CuInSSe in R3m, +1% uniaxial strain along [11-20] by DFT (PBE) (remark: doubtful) -> longest Se bond length in the first coordination shell 2.669 Å
BaSrHfSnO<sub>6</sub> in P4<sub>2</sub>/mmc, No. 131 by DFT (PBEsol) (remark: doubtful) -> direction-averaged hole mass m<sub>h</sub> (harmonic mean) 1.099 m₀